Calculated properties

AuAlAsBr (Cc), substitutional Si on the Al site (SiAl), 1 in 8 by PBE+D3 (remark: doubtful: it includes the strain energy of another functional's geometry) → energy of substitution 1.98 eV
CdHg5S5Se (P3m1), N substituting for S (site 3 of 5), 1 in 15 by DFT-PBEsol → unit cell dimension a 4.144 Å, lattice constant c 20.46 Å, mean distance between the dopant and its 4 nearest neighbours 2.196 Å, atomic volume change ΔΩ/Ω_0 -2.414 %
Pb2Si4C3Ge3 (Cm) by DFT (LDA) → calculated energy band gap 0.00 eV
Mg2CdZn2O5 (Cm) by DFT-HSE06 → calculated largest E_g near the Fermi energy 2.700 eV, calculated ε(lowest unoccupied) − ε(highest occupied) 2.700 eV
ZnCd3Te4 (Pm-3m) by DFT-PBEsol → formation enthalpy -0.21 eV/atom
Sn3S2Se4, Bi substituting for Sn (next to 3 S and 3 Se) in a sheet, 1 in 9 by DFT-HSE06 → calculated largest E_g near the Fermi energy 1.062 eV, calculated ε(lowest unoccupied) − ε(highest occupied) 0.311 eV, cell spin magnetic moment 1 Bohr magnetons, max. atomic spin moment m_s 0.159 Bohr magnetons
Bi2Te2S (R3m), 2D slab, 1 layer by DFT (LDA) (remark: doubtful) → conduction band minimum below the vacuum level 4.29 eV
monoclinic CsHSO4 by DFT-PBE (remark: doubtful: it includes the strain energy of another functional's geometry) → formation enthalpy -1.55 eV/atom; vs measured: formation enthalpy -1.7147 eV/atom (298 K)
cubic Ti2C by DFT (LDA) → mean atomic volume 12.8 Å³/atom
Ge5Si7 (P1), Al substituting for Ge (site 5 of 5), 1 in 10 by DFT-PBEsol (remark: doubtful) → energy of substitution 0.83 eV
GeSi3C3Sn (R3m) by DFT-PBEsol → unit cell dimension a 3.346 Å, lattice constant c 34.23 Å, ρ 4.677 g/cm^3, nearest-neighbor distance averaged over all atoms 1.955 Å, minimum distance between any two atoms 1.862 Å
NbSe2, 2D slab by DFT-PBE → unit cell dimension a 3.476 Å, thickness excluding van der Waals radii 3.343 Å
LiCa4GaAs4 (Cm) by DFT-PBE → unit cell dimension a 16.03 Å, b 4.237 Å, lattice constant c 7.226 Å
TaMoAs2I2 (Cm) by MACE-MPA-0 (machine-learned potential) (remark: doubtful: it includes the strain energy of another functional's geometry) → formation enthalpy -0.01 eV/atom
AlIn2P2As (Cm) by PET-MAD-S 1.6+D3(BJ) (machine-learned potential) → Hill shear modulus 33.39 GPa, Hill-averaged Young's modulus 86.10 GPa, Γ-point frequency of the computational cell's topmost phonon branch 421.2 cm^-1, mixing enthalpy with respect to Cm In3P2As and Cm Al3P2As 13.68 meV per atom, VRH Poisson's ratio 0.289, H_V (empirical estimate) 5.042 GPa
Ti4Al2CN (P-3m1), (10-10)-oriented surface, 10.4 Å film by DFT (LDA) → DOS within ~0.2 eV of E_F 0.716 states/eV per atom
Ge-I, neutral interstitial Cu atom (Cu_{i}), 32-atom cell, from the pure elements by r2SCAN+rVV10 (remark: doubtful) → formation energy E_f 2.17 eV
TeSe5 (C2) by PET-MAD-S 1.6 (machine-learned potential) (remark: doubtful: the cell and its end members may not have kept one structure) → enthalpy of mixing ΔH_mix with respect to pure P3121 tellurium and P3121 selenium -0.445 meV per atom
Mg4Te3S (Pm-3m) by DFT-PBEsol → formation enthalpy -0.90 eV/atom
Sb2SeTe2 (R3m), sheet, 3 layers by DFT-HSE06 (remark: doubtful) → conduction band minimum below the vacuum level 4.09 eV
Fe2PtNi9 (P-3m1), (0001)-oriented surface, 18.6 Å film by DFT-PBE → magnetic moment 1.00 Bohr magnetons per atom
211 MAX phase Zr2AlC, (11-20)-oriented surface, 8.2 Å film by DFT-PBEsol → nearest-neighbor distance averaged over all atoms 2.313 Å, geometric slab thickness excluding atomic radii 6.458 Å, minimum distance between any two atoms 2.148 Å
CuPt-ordered InGaP2 (R3m), (11-20)-oriented surface, 8.0 Å film by MACE-MPA-0 (machine-learned potential) → surface energy σ 0.56 J/m^2
PtPdSi (I-4m2), neutral Pd vacancy defect (VPd), 24-atom cell by DFT-PBEsol → DOS within ~0.4 eV of E_F 0.385 states/eV per atom